Calculated properties

When tetragonal Cs4Mn3Cl10 in No. 139 is calculated with r2SCAN+U+rVV10, the average net Bader charge per Cs atom is 0.87 e, the average net Bader charge per Mn atom is 1.47 e and the average net Bader charge per Cl atom is -0.79 e.
When tetragonal Nb2MoRh9 in No. 123 is calculated with r2SCAN, the average net Bader charge per Nb atom is 1.50 e, the average net Bader charge per Mo atom is 1.04 e and the average net Bader charge per Rh atom is -0.45 e.
We ran r2SCAN+U on monoclinic CsCrTiF6 in No. 5 and found that its average net Bader charge per Cs atom is 0.95 e, its average net Bader charge per Cr atom is 1.62 e, its average net Bader charge per Ti atom is 2.20 e and its average net Bader charge per F atom is -0.79 e.
We ran r2SCAN+rVV10 on Sr4PtAsO in I4mm and found that its average net Bader charge per Sr atom is 1.38 e, its average net Bader charge per Pt atom is -2.00 e, its average net Bader charge per As atom is -2.01 e and its average net Bader charge per O atom is -1.53 e.
We ran r2SCAN on monoclinic Rh3Pd2B2 in No. 12 and found that its average net Bader charge per Rh atom is -0.11 e, its average net Bader charge per Pd atom is -0.06 e and its average net Bader charge per B atom is 0.23 e.
When monoclinic LiCa2Fe2N3 in No. 15 is calculated with r2SCAN, the average net Bader charge per Li atom is 0.85 e, the average net Bader charge per Ca atom is 1.47 e, the average net Bader charge per Fe atom is 0.61 e and the average net Bader charge per N atom is -1.67 e.
We ran r2SCAN on triclinic Ba13Bi11O36 in No. 2 and found that its average net Bader charge per Ba atom is 1.60 e, its average net Bader charge per Bi atom is 2.29 e and its average net Bader charge per O atom is -1.28 e.
We ran r2SCAN+U on clinopyroxene CaCoSi2O6 and found that its average net Bader charge per Ca atom is 1.64 e, its average net Bader charge per Co atom is 1.46 e, its average net Bader charge per Si atom is 3.32 e and its average net Bader charge per O atom is -1.62 e.
We ran r2SCAN on RhPdPt14 in Amm2 and found that its average net Bader charge per Rh atom is 0.30 e, its average net Bader charge per Pd atom is 0.15 e and its average net Bader charge per Pt atom is -0.03 e.
We ran r2SCAN on CoRuAl2 in P4/mmm and found that its average net Bader charge per Co atom is -1.34 e, its average net Bader charge per Ru atom is -2.70 e and its average net Bader charge per Al atom is 2.02 e.
When Y6Mg23Rh in Fm-3m is calculated with r2SCAN, the average net Bader charge per Y atom is 1.39 e, the average net Bader charge per Mg atom is -0.24 e and the average net Bader charge per Rh atom is -2.74 e.
When tetragonal CaLa2InC in No. 123 is calculated with r2SCAN, the average net Bader charge per Ca atom is 1.33 e, the average net Bader charge per La atom is 1.33 e, the average net Bader charge per In atom is -1.98 e and the average net Bader charge per C atom is -2.00 e.
We ran r2SCAN on tetragonal La2Rh3ZnSi4 in No. 115 and found that its average net Bader charge per La atom is 1.56 e, its average net Bader charge per Rh atom is -1.23 e, its average net Bader charge per Zn atom is 0.06 e and its average net Bader charge per Si atom is 0.13 e.
We ran r2SCAN+rVV10 on monoclinic C14H12O6S3 in No. 15 and found that its average net Bader charge per C atom is 0.22 e, its average net Bader charge per H atom is 0.06 e, its average net Bader charge per O atom is -1.24 e and its average net Bader charge per S atom is 1.21 e.
We ran r2SCAN on tetragonal V3MoCr2 in No. 123 and found that its average net Bader charge per V atom is 0.51 e, its average net Bader charge per Mo atom is -0.73 e and its average net Bader charge per Cr atom is -0.40 e.
When orthorhombic Cu2GaF6 in No. 58 is calculated with r2SCAN+U, the average net Bader charge per Cu atom is 1.16 e, the average net Bader charge per Ga atom is 2.19 e and the average net Bader charge per F atom is -0.75 e.
When Sr3PdZn2 in Pnma is calculated with r2SCAN, the average net Bader charge per Sr atom is 1.23 e, the average net Bader charge per Pd atom is -1.45 e and the average net Bader charge per Zn atom is -1.12 e.
We ran r2SCAN on hexagonal CaZrCu4Al2 in No. 187 and found that its average net Bader charge per Ca atom is 1.36 e, its average net Bader charge per Zr atom is 1.51 e, its average net Bader charge per Cu atom is -1.25 e and its average net Bader charge per Al atom is 1.07 e.
We ran r2SCAN on tetragonal Mg3HfPd12 in No. 123 and found that its average net Bader charge per Mg atom is 1.62 e, its average net Bader charge per Hf atom is 1.86 e and its average net Bader charge per Pd atom is -0.56 e.
We ran r2SCAN on monoclinic Hf2AuAl2 in No. 12 and found that its average net Bader charge per Hf atom is 1.31 e, its average net Bader charge per Au atom is -2.92 e and its average net Bader charge per Al atom is 0.15 e.
We ran r2SCAN+rVV10 on monoclinic Nb4Pd3Se12 in No. 12 and found that its average net Bader charge per Pd atom is 0.00 e, its average net Bader charge per Nb atom is 1.66 e and its average net Bader charge per Se atom is -0.55 e.
We ran r2SCAN on tetragonal La2Pt4Zn3Ga in No. 115 and found that its average net Bader charge per La atom is 1.69 e, its average net Bader charge per Pt atom is -1.19 e, its average net Bader charge per Zn atom is 0.31 e and its average net Bader charge per Ga atom is 0.43 e.
We ran r2SCAN on Pd2Cu3Zn4 in C2/m and found that its average net Bader charge per Pd atom is -0.60 e, its average net Bader charge per Cu atom is -0.01 e and its average net Bader charge per Zn atom is 0.31 e.
When orthorhombic Ba3AuIn in No. 69 is calculated with r2SCAN, the average net Bader charge per Ba atom is 1.03 e, the average net Bader charge per Au atom is -1.55 e and the average net Bader charge per In atom is -1.54 e.